DFT results

r²SCAN+rVV10 gives Zr2TiCo3Cu6 (Cmmm) (remark: doubtful: it includes the strain energy of another functional's geometry) a total energy with respect to the Fmmm-ordered phase of 1.083 meV/atom.